Calculated properties

r2SCAN gives an O atom (bonded to 1 In, 1 Ga and 1 Zn; 3.91 Å from the defect) at an O vacancy holding one H (charge +1; as H on metal; the missing O was bonded to 2 In, 1 Ga and 1 Zn; nearest metals Zn at 2.1 Å, Ga at 2.2 Å, In at 2.6 Å, In at 2.7 Å and Ga at 3.3 Å) in amorphous InGaZnO4 of low density (4.75 g/cm³) (remark: not checked against measurements; a learned potential made the glass; without the cell's charged background, about 0.2 eV higher per unit of positive charge; with the core hole its sign may differ) an O 1s binding energy shift without final-state effects, relative to the O average in the defect-free film of -0.26 eV and an initial-state ΔBE(O 1s) vs. the same atom without the defect of 0.02 eV.